Simulation summary

Q: What does HSE06 give for LiBi3O6 (R3)?
A: The calculated band gap is 1.66 eV.

Task: estimate the PBE result for the Nb-Rh compound Nb7Rh (Pm-3).
Answer: calculated band gap 0.00 eV

Task: estimate the r²SCAN+U+rVV10 result for Mn(HF2)2 (I4/mcm).
Answer: calculated band gap 5.29 eV

Q: What does HSEsol give for RbZnSb (rubidium zinc antimonide) (P6_3/mmc)?
A: The calculated band gap is 1.19 eV.

Q: What does r2SCAN give for quartz-type aluminum orthoarsenate?
A: The calculated band gap is 5.02 eV.

Task: estimate the HSE06 result for RbCuF4 (I4/mcm).
Answer: calculated band gap 3.37 eV

Q: What does r²SCAN+D4 give for I-aurous bromide (I4_1/amd)?
A: The calculated band gap is 2.21 eV.

Q: What does r2SCAN give for LaPd3O6 (lanthanum palladium oxide) (C2/m)?
A: The calculated band gap is 0.62 eV.

Q: What does r²SCAN+rVV10 give for CuMoI4 (copper molybdenum iodide) (Pmc2_1)?
A: The calculated band gap is 1.20 eV.

Q: What does r2SCAN give for Na4CuO4 (sodium copper oxide) (Cmcm)?
A: The calculated band gap is 0.90 eV.

Q: What does r2SCAN give for the Ba-Hg-Zn compound BaHg2Zn2 (I4/mmm)?
A: The calculated band gap is 0.00 eV.

Task: estimate the DD-r²SCANH with spin-orbit coupling result for rubidium tetrafluoroaurate(III) (I4/mcm).
Answer: calculated band gap 8.34 eV